r2SCAN gives platinum cobalt oxide (PtCoO₂) [R3̄m] (delafossite structure, in shear on (0001) along [01-10], other stresses relaxed) a relative change in shear-plane spacing at 21% shear strain of -1.0 %, a relative change in shear-plane spacing at 24.5% shear strain of -1.2 %, a relative change in shear-plane spacing at 28% shear strain of -1.2 %, a relative change in shear-plane spacing at 31.5% shear strain of -1.1 %, a relative change in shear-plane spacing at 35% shear strain of -0.7 % and a relative change in shear-plane spacing at 36.8% shear strain of -0.2 %.